Calculated properties

crystal & symmetry & system & method & result \\
\hline
In5O5(OH)Cl4 & #11 & - & optB86b-vdW & mass density 4.75 g/cm^3; decomposition energy (negative if stable) 28 meV/atom \\
Ba6Ta5O18 & #166 & V_O^{×}, O-rich & r2SCAN meta-GGA & energy of formation 6.30 eV \\
NaLiBe3O4 & #87 & - & r2SCAN meta-GGA & enthalpy of formation -2.58 eV atom⁻¹ \\
BaLaSe2 & R-3m & - & r2SCAN meta-GGA & magnetic moment 0.00 μB per atom \\